Calculated properties

## Fr₂NaGaCl₅F [No. 107], +3.6% shear strain between [110] and [001]
DFT (PBEsol) results
theoretical smallest direct gap: 2.964 eV